Calculated properties

1. Nb2CN [P4/mmm, tetragonal]: PBEsol (remark: doubtful: it includes the strain energy of another functional's geometry) E_mix (ref. NbC and NbN, both Fm-3m) -9.180 meV/atom